amorphous InGaZnO4, O atom (bonded to 2 Ga and 2 Zn at 1.88 to 2.08 Å), defect-free, quenched sample 4 | LAK on r2SCAN geometries (remark: such values missed their lab check; a learned potential made the glass) | quadrupole coupling C_Q of ¹⁷O 2.11 MHz